Within transition-state theory on r2SCAN+rVV10, the reaction Co(CO)2* + H2 → Co(CO)(H2)* + CO on amorphous SiO<sub>2</sub> with adsorbed O-Co(CO)<sub>2</sub>* (OH density 4.1 per nm²) from the reaction of CpCo(CO)2 with O-H* that releases cyclopentadiene (1.45 nm² surface unit cell, gas-phase pressure of 10 Pa) (remark: not checked against measurements; one patch of a glass that a learned potential made; the precursor's own reaction is doubtful; the slab has a lower form) is found to have an E<sub>a</sub> for desorption of the gaseous product (Arrhenius, 250 °C) of 0.17 eV, a base-10 logarithm of the Arrhenius A factor for release of the gaseous product from the surface, in s⁻¹, at 250 °C of 14.3 and a log10 of the rate coefficient for desorption of the gaseous product in s⁻¹ at 250 °C of 12.7. Within optB88-vdW//r2SCAN+rVV10, the reaction Ru(EtCp)2 → C14H17Ru* + H* (by C-H scission; Ru(EtCp)2 = bis(ethylcyclopentadienyl)ruthenium) at a full inhibitor layer of butyl(dimethylamino)dimethylsilane (bound by SiMe2(nBu)(NMe2) → SiC8H20N* + ½ H2; 1.3 per nm²), less one molecule per cell, on bare Cu(111) surface (A = 1.48 nm² per cell) (remark: not checked against measurements; the inhibitors move aside, over an unknown barrier) is found to have a reaction energy from the separated reactants to the adsorbed products of 0.08 eV. Within rev-vdW-DF2//r2SCAN+rVV10, the reaction [C4H7O2]* + Ru(tmm)(CO)3 → [C4H7O2]Ru(tmm)(CO)2* + CO (Ru(tmm)(CO)3 = tricarbonyl(trimethylenemethane)ruthenium) at a full inhibitor layer of butanoic acid (bound by nPrCOOH → C4H7O2* + ½ H2; 5.6 per nm²) on clean (100)-oriented TiN surface (A = 1.78 nm² per cell) (remark: not checked against measurements; from a constrained structure, not a true saddle) is found to have a ΔE‡ relative to the separated reactants of 7.32 eV. Within transition-state theory on rev-vdW-DF2//r2SCAN+rVV10, the reaction Hf(NO3)4 → Hf(NO3)3* + NO3* at a full inhibitor layer of aniline (bound by aniline + OH* → C6H6N* + H2O; 4.2 per nm²) on amorphous HfO<sub>2</sub> surface bearing 6.7 OH groups per nm² (1.19 nm² surface unit cell, gas-phase pressure of 10 Pa) (remark: not checked against measurements; a higher saddle may lie on the way; from a constrained structure, not a true saddle; one patch of a glass that a learned potential made; other bonds change too; the product can fall back, so it assumes a further step that takes 1 s; with estimated vibrations) is found to have a log10(r<sub>net</sub> / s⁻¹) per site at 150 °C, competing reactions neglected of -35.4, a log10(r<sub>net</sub> / s⁻¹) per site at 250 °C, competing reactions neglected of -31.7 and a log10(r<sub>net</sub> / s⁻¹) per site at 350 °C, competing reactions neglected of -29.2. The reaction O-H* + MoO2(acac)2 → O-MoO2(acac)* + Hacac (MoO2(acac)2 = bis(acetylacetonato)dioxomolybdenum) on hydroxylated monoclinic ZrO<sub>2</sub>(-111) with 4.5 bridging OH nm⁻² (A = 1.33 nm² per cell) was studied in r2SCAN+rVV10 (remark: not checked against measurements), where its reaction energy from the separated reactants to the adsorbed products equals -2.84 eV, its ΔE<sub>r</sub> for non-interacting reactants going to non-interacting products equals -1.94 eV and its ΔE<sub>des</sub> (gaseous product) equals 0.90 eV. Within transition-state theory on rev-vdW-DF2//r2SCAN+rVV10, the reaction MoO2Cl2 → MoOCl2* + O* at a full inhibitor layer of aniline (bound by aniline → C6H6N* + ½ H2; 3.3 per nm²) on bare Ru(10-10) surface (0.92 nm² surface unit cell, gas-phase pressure of 10 Pa) (remark: not checked against measurements; an unconfirmed saddle; its electronic state is in doubt; r2SCAN+rVV10's magnetism here may be an artefact; the inhibitors move aside, over an unknown barrier; the product can fall back, so it assumes a further step that takes 1 s; with estimated vibrations) is found to have a log10(r<sub>net</sub> / s⁻¹) per site at 250 °C, competing reactions neglected of -1.6, a log10(r<sub>net</sub> / s⁻¹) per site at 400 °C, competing reactions neglected of -4.3 and a log10(r<sub>net</sub> / s⁻¹) per site at 550 °C, competing reactions neglected of -5.9. Within transition-state theory on rev-vdW-DF2//r2SCAN+rVV10, the reaction O-[C10H23Si]* + MoO2Cl2 → O-MoOCl2(O[C10H23Si])* at a full inhibitor layer of (dimethylamino)dimethyl(octyl)silane (bound by SiMe2(nOct)(NMe2) + H* → SiC10H23* + C2H7N; 2.7 per nm²), less one molecule per cell, on amorphous Al<sub>2</sub>O<sub>3</sub> surface bearing 7.2 OH groups per nm² (1.11 nm² surface unit cell, gas-phase pressure of 10 Pa) (remark: not checked against measurements; one patch of a glass that a learned potential made; the slab has a lower form; with estimated vibrations) is found to have a log10(k/s⁻¹) from the adsorbed state at 400 °C of 3.2. The reaction HfCl4 → HfCl3* + Cl* at a full inhibitor layer of trimethylamine (bound by NMe3 → C3H8N* + ½ H2; 3.4 per nm²) on bare W(110) surface (1.48 nm² surface unit cell, gas-phase pressure of 10 Pa) was studied in transition-state theory on r2SCAN+rVV10 (remark: not checked against measurements; from a constrained structure, not a true saddle; the inhibitors move aside, over an unknown barrier; the top may be a constrained point on the way into the layer; with estimated vibrations), where its activation energy for reaction out of the adsorbed state from the Arrhenius equation at 250 °C equals 0.21 eV and its log10 A (s⁻¹), reaction from the adsorbed state, 250 °C equals 11.6.